## trigonal Mg2Y3In in P-3m1
PBEsol results
N(E) within ~0.2 eV of EF: 0.938 states/eV per atom
Voigt–Reuss–Hill shear modulus: 29.84 GPa
E_Hill: 75.10 GPa
stiffness matrix element C11: 109.2 GPa
stiffness matrix element C12: 30.92 GPa
stiffness matrix element C13: 16.33 GPa